We ran HSE06 on ordered Hf₀.₂₅Zr₀.₇₅O₂ in C222, #21 ((001) biaxial strain, ε = +1.5%) and found that its calculated band-gap energy is 5.61 eV.
We ran SevenNet-l3i5 (machine-learned potential) on La₄N₂Se₃ in Pnnm, #58 and found that its volume per atom is 26.3 Å3/atom.
We ran PBE+U on In₂O₈SnV₃ in Cc, #9 and found that its lattice parameter a is 6.287 Å, its unit-cell parameter b is 10.83 Å, its lattice parameter c is 10.64 Å and its cell angle beta (conventional cell) is 90.20 degrees.
We ran PET-OMat-S (machine-learned potential) on Br₆CoMnTl₂ in P3̄m1, #164 ((0001) biaxial strain, ε = +0.75%) and found that its energy relative to the unstrained structure is 0.320 meV per atom and its half-trace of the in-plane stress tensor (compression negative) is 0.216 GPa.
When BiMnNa in P4/nmm, #129 is calculated with HSE06, the net spin moment is 0.00 μ_B/atom.
When ordered GaSb₀.₈As₀.₂ in I4̄m2, #119 is calculated with PBE, the volume per atom is 28.8 Å3/atom.
When Cd₅MgS₆ in P31m, #157 is calculated with GLLB-SC, the conduction-band effective mass is 0.21 mₑ.
When AlBiO₆ScTi in R3, #146 ((0001) biaxial strain, ε = +0.8%) is calculated with CHGNet 0.3.0 (machine-learned potential), the volume per atom is 11.9 Å3/atom.
When PbSe₂O₅ (lead diselenite) in P2₁/c, #14 is calculated with r2SCAN+rVV10 (remark: doubtful), the conduction-band effective mass is 1.66 mₑ.
When LiMnO₄Sb in P4₃22, #95 is calculated with PBE+U, the maximum spin magnetic moment on a single atom is 4.580 μ_B.
We ran PBE on a two-dimensional (2D) nanosheet of ordered GeTe₀.₅Se₀.₅ (uniaxially strained by +2% along a shortest lattice vector) and found that its electron affinity is 3.67 eV.
We ran PET-OMat-S (machine-learned potential) on AlMo₂W in P2/m, #10 ((100) biaxial strain, ε = -0.8%) and found that its volume per atom is 15.5 Å3/atom.
When O₁₂Sb₃Sr₅ in P1̄, #2 (-1.6% axial strain in the [010] direction) is calculated with MACE-MPA-0 (machine-learned potential), the volume per atom is 14.7 Å3/atom.
When SnPbZr2O6 in P4/mmm is calculated with PBE (remark: doubtful), the conduction-band effective mass is 0.27 mₑ.
When InN₃Y₂ in P3̄m1, #164 is calculated with PET-OMat-S (machine-learned potential), the E_f is -1.12 eV atom⁻¹.
We ran PBE+D3(BJ) on zincblende molybdenum mononitride and found that its density of states N(E) averaged over approximately EF ± 0.2 eV is 1.024 states/eV per atom, its average Fermi velocity is 3.927 10⁵ m/s and its ΔE (vs. P63mc phase) is 431.1 meV per atom.